First-principles data

According to r²SCAN+rVV10, a cubic Si(110)/tetragonal Ga₂AsP(112) [zincblende (110)] junction, fit 2 has a work of separation of 2.61 J m-2, a d_min across the interface of 2.30 Å and an interfacial dipole step Δ_dip of 0.19 eV.
At the r2SCAN level, an ErSb contact on α-Ga₂O₃(0001) shows an areal energy density of the interface of -3.39 J m-2.